detailed balance with unit sticking on optB88-vdW//rev-vdW-DF2 predicts that CH3CH(CH3)NCH2 adsorbed on Ni(111) (remark: the same calculation in rev-vdW-DF2 missed its lab check on binding energies) has a log10 of the desorption rate constant in s⁻¹ at 200 °C of 2.7, a log10 of the desorption rate constant in s⁻¹ at 300 °C of 5.3 and a log10 of the desorption rate constant in s⁻¹ at 400 °C of 7.2.
r²SCAN+rVV10 predicts that the reaction [C6H5S]* + HfCp(NMe2)3 → NMe2* + [C6H5S]Hf(C5H5)(NMe2)2 (HfCp(NMe2)3 = (cyclopentadienyl)tris(dimethylamido)hafnium) at a full inhibitor layer of benzenethiol (bound by PhSH + NH2* → C6H5S* + NH3; 3.4 per nm²) on amorphous Si3N4, surface groups: 4.3 NH2/nm² + 4.3 NH/nm² (1.16 nm² periodic slab model) (remark: not checked against measurements; from a constrained structure, not a true saddle; its edge-sharing tetrahedra may be unusually reactive; one patch of a glass that a learned potential made; the slab has a lower form) has an energy of the transition state with respect to the separated reactants of 4.97 eV and an Ea from the adsorbed state of 5.70 eV.
r²SCAN with semicore states gives an In atom (bonded to 5 O at 2.06 to 2.37 Å) in amorphous In-Ga-Zn-O (In:Ga:Zn = 1:2:1) (defect-free, melt-quenched sample 2) (remark: such values missed their lab check, which had only other elements; a learned potential made the glass) a ¹¹⁵In C_Q of -262 MHz.
rev-vdW-DF2//r²SCAN+rVV10 predicts that the reaction Ge (adatom) + Si (top layer) → Ge (top layer) + Si (adatom) (incorporation of an adatom) on clean Si(001)-2×1, strained by −3.0% in its plane (2.22 nm² cell) (remark: not checked against measurements) has an incorporation energy (negative if favourable) of 0.08 eV.
HSE06 hybrid DFT gives a Si vacancy in zircon (ZrSiO4) (charge -1, spin 1/2, about C1 symmetry, nucleus: Zr with 8 O at 2.10 to 2.28 Å, 3.1 Å from the atom with the most spin) (remark: the state is in doubt; the isotropic part lacks core polarization) an axial hyperfine parameter b of ⁹¹Zr (defined by A∥ = a + 2b) of -0.60 MHz.
HSE06 hybrid DFT gives a substitutional Fe impurity in Si (charge 0, spin 2, about Cs symmetry, nucleus: Si with 4 Si at 2.34 to 2.36 Å, 3.87 Å from the atom with the most spin, mean of 2 alike) (remark: the isotropic part lacks core polarization) a ²⁹Si isotropic hyperfine coupling constant of -3.89 MHz and an A_dip(²⁹Si) (A∥ = A_iso + 2A_dip) of -0.81 MHz.
r²SCAN+rVV10 predicts that indium and tantalum co-doped o-ZrO2 (Pbcn), dopant contents 12.5% In and 12.5% Ta of cation sites (zero pressure, one Zr24In4Ta4O64 SQS) has an effective coordination number of O of 2.8 and a mean bond distance of O to its bonded neighbours of 2.080 Å.
HSE06 on r²SCAN geometries gives Mg on Zn's site at the I1 stacking fault on (0001) in ZnO (P63mc) (charge 0) (remark: not checked against measurements) a segregation energy at the site closest to the fault plane (negative = bound) of 0.006 eV and an E_seg at the most stable site near the fault, negative for binding of 0.000 eV.